DFT results

Task: estimate the DFT (PBEsol) result for monoclinic silver copper aluminum oxide AgCu2Al3O6 (1 0 0) [C2/m] (thickness t = 6.5 Å).
Answer: surface formation energy 2.87 J/m^2